* C-substituted GaAs (F-43m, 3.7% C occupancy on the As site, 8.1×10²⁰ cm⁻³), neutral dopants in a periodic supercell, undoped r2SCAN lattice parameters, without SOC: LAK on r²SCAN geometries (remark: not checked against measurements) shift on doping of the lowest level into which the conduction band edge splits -0.257 eV, spectral weight of the lowest level into which the conduction band edge splits 69 %, shift on doping of the second-lowest level into which the conduction band edge splits 0.310 eV, spectral weight of the second-lowest level into which the conduction band edge splits 28 %
* zinc-blende SiC (3C, F-43m) with 6.25% Sn substitution on the C sublattice (3.0×10²¹ dopants/cm³), neutral dopants in a periodic supercell, undoped r2SCAN lattice parameters, without SOC: TASK on r²SCAN geometries (remark: not checked against measurements; the doped cell is a semimetal; the conduction band edge is ill-defined) shift on doping of the lowest level into which the conduction band edge splits -0.795 eV, spectral weight of the lowest level into which the conduction band edge splits 29 %, shift on doping of the second-lowest level into which the conduction band edge splits 0.220 eV, spectral weight of the second-lowest level into which the conduction band edge splits 64 %
* 2H-phase WS2 (P63/mmc) with 6.25% substitution of Br for S (dopant density 2.3×10²¹ cm⁻³), non-SOC calculation, bulk layered phase, ordered array of charge-neutral dopants, undoped lattice constants from r2SCAN+rVV10: HSE06 on r²SCAN+rVV10 geometries (remark: not checked against measurements) shift on doping of the lowest level into which the conduction band edge splits -0.620 eV, spectral weight of the lowest level into which the conduction band edge splits 24 %, shift on doping of the second-lowest level into which the conduction band edge splits -0.348 eV, spectral weight of the second-lowest level into which the conduction band edge splits 26 %, shift on doping of the third-lowest level into which the conduction band edge splits -0.151 eV, spectral weight of the third-lowest level into which the conduction band edge splits 29 %
* InAs (space group F-43m) doped with C to 1.1×10²¹ cm⁻³ (6.25% substitution of In), neutral dopants in a periodic supercell, lattice constants fixed at the undoped r2SCAN+rVV10 values, without SOC: LAK on r²SCAN geometries (remark: not checked against measurements; its carriers are neither clearly free nor bound; the conduction band edge is ill-defined) shift on doping of the lowest level into which the conduction band edge splits -0.708 eV, spectral weight of the lowest level into which the conduction band edge splits 66 %, shift on doping of the second-lowest level into which the conduction band edge splits 1.269 eV, spectral weight of the second-lowest level into which the conduction band edge splits 30 %
* Ge (Fd-3m) with P on 1.85% of the Ge sites (8.1×10²⁰ cm⁻³), periodic array of neutral dopants, at the undoped r2SCAN lattice, no spin-orbit coupling, conduction band edge taken at L: r²SCAN (remark: not checked against measurements) shift on doping of the lowest level into which the conduction band edge splits -0.138 eV, spectral weight of the lowest level into which the conduction band edge splits 90 %, shift on doping of the second-lowest level into which the conduction band edge splits 0.478 eV, spectral weight of the second-lowest level into which the conduction band edge splits 9 %
* Sn-substituted Ge (Fd-3m, dopant site fraction 3.12%, dopant density 1.4×10²¹ cm⁻³), periodically doped with neutral impurities, r2SCAN cell parameters from before doping, excluding SOC, CB edge read at the L point: r²SCAN (remark: not checked against measurements) shift on doping of the lowest level into which the conduction band edge splits -0.009 eV, spectral weight of the lowest level into which the conduction band edge splits 74 %, shift on doping of the second-lowest level into which the conduction band edge splits 0.187 eV, spectral weight of the second-lowest level into which the conduction band edge splits 23 %
* 3C-SiC (space group F-43m) with 1.56% of the C atoms replaced by Ge (7.6×10²⁰ cm⁻³), neutral dopants in a periodic supercell, undoped r2SCAN lattice parameters, without SOC: r²SCAN (remark: not checked against measurements) shift on doping of the lowest level into which the conduction band edge splits -0.105 eV, spectral weight of the lowest level into which the conduction band edge splits 33 %, shift on doping of the second-lowest level into which the conduction band edge splits 0.031 eV, spectral weight of the second-lowest level into which the conduction band edge splits 66 %
* zinc-blende SiC (3C, F-43m) with 6.25% Sb substitution on the C sublattice (3.0×10²¹ dopants/cm³), neutral dopants in a periodic supercell, undoped r2SCAN lattice parameters, without SOC: LAK on r²SCAN geometries (remark: not checked against measurements) shift on doping of the lowest level into which the conduction band edge splits -1.305 eV, spectral weight of the lowest level into which the conduction band edge splits 30 %, shift on doping of the second-lowest level into which the conduction band edge splits 0.107 eV, spectral weight of the second-lowest level into which the conduction band edge splits 66 %
* 4H-SiC (space group P6₃mc) in which Ga replaces 2.78% of the Si atoms (1.3×10²¹ cm⁻³), neutral dopants periodically arranged on hexagonal sites (4 C neighbors, symmetry 3m), undoped lattice constants from r2SCAN, SOC omitted: HSE06 on r²SCAN geometries (remark: not checked against measurements; another form is close in energy, and other methods may prefer it) shift on doping of the lowest level into which the conduction band edge splits 0.068 eV, spectral weight of the lowest level into which the conduction band edge splits 85 %, shift on doping of the second-lowest level into which the conduction band edge splits 0.258 eV, spectral weight of the second-lowest level into which the conduction band edge splits 14 %
* 4H-SiC (P63mc) at a substitutional Te doping level of 7.6×10²⁰/cm³ (1.56% of Si lattice sites), neutral dopants periodically arranged on hexagonal sites (4 C neighbors, symmetry 3m), undoped lattice constants from r2SCAN, SOC omitted: TASK on r²SCAN geometries (remark: not checked against measurements; another form is close in energy, and other methods may prefer it) shift on doping of the lowest level into which the conduction band edge splits -1.267 eV, spectral weight of the lowest level into which the conduction band edge splits 9 %, shift on doping of the second-lowest level into which the conduction band edge splits -0.037 eV, spectral weight of the second-lowest level into which the conduction band edge splits 66 %, shift on doping of the third-lowest level into which the conduction band edge splits 0.076 eV, spectral weight of the third-lowest level into which the conduction band edge splits 19 %
* ZnO (P63mc) with Sb on 1.39% of the Zn sites (5.9×10²⁰ cm⁻³), periodic array of neutral dopants, at the undoped r2SCAN lattice, site symmetry 3m, no spin-orbit coupling: LAK on r²SCAN geometries (remark: not checked against measurements; another form is close in energy, and other methods may prefer it) shift on doping of the lowest level into which the conduction band edge splits -1.002 eV, spectral weight of the lowest level into which the conduction band edge splits 27 %, shift on doping of the second-lowest level into which the conduction band edge splits 0.295 eV, spectral weight of the second-lowest level into which the conduction band edge splits 72 %
* 4H-SiC (P63mc) at a substitutional Bi doping level of 7.6×10²⁰/cm³ (1.56% of Si lattice sites), charge-neutral periodic doping, quasicubic site bonded to 4 carbon atoms, cell fixed to the undoped r2SCAN lattice, dopant site symmetry 3m, no spin-orbit interaction: TASK on r²SCAN geometries (remark: not checked against measurements; another form is close in energy, and other methods may prefer it) shift on doping of the lowest level into which the conduction band edge splits -0.564 eV, spectral weight of the lowest level into which the conduction band edge splits 10 %, shift on doping of the second-lowest level into which the conduction band edge splits -0.045 eV, spectral weight of the second-lowest level into which the conduction band edge splits 66 %, shift on doping of the third-lowest level into which the conduction band edge splits 0.087 eV, spectral weight of the third-lowest level into which the conduction band edge splits 19 %
* 4H-SiC (P63mc) with Te on 6.25% of the C sites (3.0×10²¹ cm⁻³), periodic array of neutral dopants, site beside 4 Si (hexagonal), at the undoped r2SCAN lattice, site symmetry 3m, no spin-orbit coupling: LAK on r²SCAN geometries (remark: not checked against measurements; another form is close in energy, and other methods may prefer it; the conduction band edge is ill-defined) shift on doping of the lowest level into which the conduction band edge splits -0.554 eV, spectral weight of the lowest level into which the conduction band edge splits 15 %, shift on doping of the second-lowest level into which the conduction band edge splits -0.094 eV, spectral weight of the second-lowest level into which the conduction band edge splits 36 %, shift on doping of the third-lowest level into which the conduction band edge splits 0.277 eV, spectral weight of the third-lowest level into which the conduction band edge splits 28 %
* ZnO:Sn (P6₃mc) with [Sn] = 8.8×10²⁰ cm⁻³ (2.08% of Zn sites), neutral dopants in a periodic supercell, undoped r2SCAN lattice parameters, without SOC: LAK on r²SCAN geometries (remark: not checked against measurements; the conduction band edge is ill-defined) shift on doping of the lowest level into which the conduction band edge splits -0.357 eV, spectral weight of the lowest level into which the conduction band edge splits 82 %, shift on doping of the second-lowest level into which the conduction band edge splits 1.096 eV, spectral weight of the second-lowest level into which the conduction band edge splits 17 %
* zinc-blende SiC (3C, F-43m) with 3.12% Bi substitution on the C sublattice (1.5×10²¹ dopants/cm³), neutral dopants in a periodic supercell, undoped r2SCAN lattice parameters, without SOC: HSE06 on r²SCAN geometries (remark: not checked against measurements) shift on doping of the lowest level into which the conduction band edge splits -0.732 eV, spectral weight of the lowest level into which the conduction band edge splits 31 %, shift on doping of the second-lowest level into which the conduction band edge splits 0.106 eV, spectral weight of the second-lowest level into which the conduction band edge splits 65 %
* β-Ga2O3 (C2/m) with 8.33% Nb occupancy of the Ga sublattice (N_Nb = 3.2×10²¹ cm⁻³), ordered array of neutral impurities, 6 nearest-neighbor O, pure host's r2SCAN lattice, local symmetry C_s, spin-orbit coupling neglected: LAK on r²SCAN geometries (remark: not checked against measurements; dopant states pin the Fermi level, so the carrier count is an estimate) shift on doping of the lowest level into which the conduction band edge splits (majority spin) -0.043 eV, spectral weight of the lowest level into which the conduction band edge splits (majority spin) 23 %, shift on doping of the second-lowest level into which the conduction band edge splits (majority spin) 0.293 eV, spectral weight of the second-lowest level into which the conduction band edge splits (majority spin) 69 %
* 3C-SiC (space group F-43m) with 0.926% of the Si atoms replaced by N (4.5×10²⁰ cm⁻³), periodically repeated neutral impurity with 3m point symmetry, at the pure host's r2SCAN lattice constants, SOC not included: LAK on r²SCAN geometries (remark: not checked against measurements) shift on doping of the lowest level into which the conduction band edge splits (minority spin) -0.029 eV, spectral weight of the lowest level into which the conduction band edge splits (minority spin) 29 %, shift on doping of the second-lowest level into which the conduction band edge splits (minority spin) 0.041 eV, spectral weight of the second-lowest level into which the conduction band edge splits (minority spin) 66 %
* Sn-doped InGaZnO4 (R3m, 11.1% of Zn sites substituted, 1.4×10²¹ cm⁻³), Ga/Zn layer-ordered crystal, periodic neutral dopants, pristine r2SCAN cell, no SOC: TASK on r²SCAN geometries (remark: not checked against measurements; the conduction band edge is ill-defined) shift on doping of the lowest level into which the conduction band edge splits -0.452 eV, spectral weight of the lowest level into which the conduction band edge splits 84 %, shift on doping of the second-lowest level into which the conduction band edge splits 1.348 eV, spectral weight of the second-lowest level into which the conduction band edge splits 15 %
* 4H-SiC (P63mc) at a substitutional As doping level of 7.6×10²⁰/cm³ (1.56% of C lattice sites), neutral dopants periodically arranged on hexagonal sites (4 Si neighbors, symmetry 3m), undoped lattice constants from r2SCAN, SOC omitted: TASK on r²SCAN geometries (remark: not checked against measurements; another form is close in energy, and other methods may prefer it) shift on doping of the lowest level into which the conduction band edge splits -0.307 eV, spectral weight of the lowest level into which the conduction band edge splits 28 %, shift on doping of the second-lowest level into which the conduction band edge splits -0.003 eV, spectral weight of the second-lowest level into which the conduction band edge splits 71 %
* 4H-SiC (space group P6₃mc) in which Te replaces 2.08% of the C atoms (1.0×10²¹ cm⁻³), periodic array of neutral dopants, site beside 4 Si (hexagonal), at the undoped r2SCAN lattice, site symmetry m, no spin-orbit coupling: TASK on r²SCAN geometries (remark: not checked against measurements; another form is close in energy, and other methods may prefer it; the conduction band edge is ill-defined) shift on doping of the lowest level into which the conduction band edge splits -1.220 eV, spectral weight of the lowest level into which the conduction band edge splits 15 %, shift on doping of the second-lowest level into which the conduction band edge splits -0.129 eV, spectral weight of the second-lowest level into which the conduction band edge splits 14 %, shift on doping of the third-lowest level into which the conduction band edge splits -0.018 eV, spectral weight of the third-lowest level into which the conduction band edge splits 60 %
* 4H-SiC (space group P6₃mc) in which Bi replaces 6.25% of the C atoms (3.0×10²¹ cm⁻³), neutral dopants periodically arranged on hexagonal sites (4 Si neighbors, symmetry 3m), undoped lattice constants from r2SCAN, SOC omitted: LAK on r²SCAN geometries (remark: not checked against measurements; another form is close in energy, and other methods may prefer it; the conduction band edge is ill-defined) shift on doping of the lowest level into which the conduction band edge splits (minority spin) -3.190 eV, spectral weight of the lowest level into which the conduction band edge splits (minority spin) 8 %, shift on doping of the second-lowest level into which the conduction band edge splits (minority spin) -0.493 eV, spectral weight of the second-lowest level into which the conduction band edge splits (minority spin) 24 %, shift on doping of the third-lowest level into which the conduction band edge splits (minority spin) 0.176 eV, spectral weight of the third-lowest level into which the conduction band edge splits (minority spin) 21 %
* 4H-SiC (P63mc) with Sb on 2.78% of the C sites (1.3×10²¹ cm⁻³), periodic array of neutral dopants, site beside 4 Si (hexagonal), at the undoped r2SCAN lattice, site symmetry 3m, no spin-orbit coupling: HSE06 on r²SCAN geometries (remark: not checked against measurements; another form is close in energy, and other methods may prefer it) shift on doping of the lowest level into which the conduction band edge splits -0.261 eV, spectral weight of the lowest level into which the conduction band edge splits 75 %, shift on doping of the second-lowest level into which the conduction band edge splits -0.030 eV, spectral weight of the second-lowest level into which the conduction band edge splits 18 %
* Re-doped 2H-WSe2 (P63/mmc) with 4.17% of W sites substituted (6.7×10²⁰ cm⁻³), bulk layered crystal, periodic array of neutral dopants, at the undoped r2SCAN+rVV10 lattice, site symmetry mm2, no spin-orbit coupling: LAK on r²SCAN+rVV10 geometries (remark: not checked against measurements; another form is close in energy, and other methods may prefer it) shift on doping of the lowest level into which the conduction band edge splits (majority spin) -0.673 eV, spectral weight of the lowest level into which the conduction band edge splits (majority spin) 10 %, shift on doping of the second-lowest level into which the conduction band edge splits (majority spin) 0.005 eV, spectral weight of the second-lowest level into which the conduction band edge splits (majority spin) 73 %, shift on doping of the third-lowest level into which the conduction band edge splits (majority spin) 0.125 eV, spectral weight of the third-lowest level into which the conduction band edge splits (majority spin) 11 %
* Re-doped 2H-MoTe2 (P63/mmc) with 4.17% of Mo sites substituted (5.4×10²⁰ cm⁻³), bulk layered crystal, periodic array of neutral dopants, at the undoped r2SCAN+rVV10 lattice, site symmetry mm2, no spin-orbit coupling: TASK on r²SCAN+rVV10 geometries (remark: not checked against measurements; another form is close in energy, and other methods may prefer it) shift on doping of the lowest level into which the conduction band edge splits (minority spin) -0.019 eV, spectral weight of the lowest level into which the conduction band edge splits (minority spin) 79 %, shift on doping of the second-lowest level into which the conduction band edge splits (minority spin) 0.059 eV, spectral weight of the second-lowest level into which the conduction band edge splits (minority spin) 18 %